First-principles data

At the rev-vdW-DF2 level, the band of the antisymmetric C-H stretch of CH3 bonded to Si (6 modes per cell) at the reacting site before the step O-SiMe3* + MoO2Cl2 → O-MoO2Cl* + SiMe3Cl (earlier: SiMe3(NMe2) binds at O-H and loses NMe2 as HNMe2) on SiO2(101) (α-cristobalite, 4.9 single silanols/nm²) (supercell cross-section 1.6 nm²) (remark: not checked against measurements) shows an infrared intensity (per cell, field normal to the surface) of 14 km/mol.